Simulation summary

compound & symmetry & system & method & remark & result \\
\hline
ErSeI & Pmmn & -0.5% biaxial strain in the (001) plane & rVV10 & not the ground state & maximum distance from I to its first-shell neighbors 3.049 Å; perpendicular strain ε⊥ along the (001) normal 0.786 % \\
BiSeI & P21/m & (100) biaxial strain, ε = -1% & r2SCAN+D3(BJ) & - & maximum distance from I to its first-shell neighbors 3.294 Å; perpendicular strain ε⊥ along the (100) normal 1.382 % \\
SnBrI & Pnma & - & r2SCAN+rVV10 & - & maximum distance from I to its first-shell neighbors 3.071 Å \\
C4H7I2NS2 & Cc & pressure: 10 GPa & r2SCAN+D3(BJ) & - & maximum distance from I to its first-shell neighbors 2.890 Å; (V − V0)/V0 -27.26 % \\
C4H7BrINTe2 & Cc & pressure: 6 GPa & HSE06 & - & maximum distance from I to its first-shell neighbors 3.097 Å; (V − V0)/V0 -30.16 % \\
C4H7I2NTe2 & Cc & +2.4% uniaxial deformation along [001] & HSE06 & - & maximum distance from I to its first-shell neighbors 3.641 Å; mean ε_trans -0.168 % \\
C4H5IN2O & P-1 & pressure: 4 GPa & r2SCAN+D3(BJ) & - & maximum distance from I to its first-shell neighbors 2.038 Å; (V − V0)/V0 -17.18 % \\
HMnOI & Pmc21 & (010) biaxial strain, ε = -2% & r2SCAN & - & maximum distance from I to its first-shell neighbors 3.010 Å; perpendicular strain ε⊥ along the (010) normal 1.438 % \\
TaNbI6Br2 & C2 & -1.5% uniaxial strain along [010] & HSE06+D3 & - & maximum distance from I to its first-shell neighbors 2.898 Å; mean ε_trans 0.316 % \\
ordered CrSeCl0.5I0.5 & Pmm2 & - & r2SCAN+rVV10 & - & maximum distance from I to its first-shell neighbors 2.688 Å \\
C6H3I2NSe3 & P-1 & - & r2SCAN+D3(BJ) & - & maximum distance from I to its first-shell neighbors 2.106 Å \\
SbI3Cl8 & P-1 & - & r2SCAN+D3(BJ) & - & maximum distance from I to its first-shell neighbors 2.912 Å \\
TiBrI2 & Ama2 & - & r2SCAN+D3(BJ) & - & maximum distance from I to its first-shell neighbors 2.790 Å \\